DFT results

crystal & space group & functional & net spin moment [Bohr magnetons per atom] \\
\hline
PtCaP & Pmc21, No. 26 & r2SCAN+rVV10 & 0.0 \\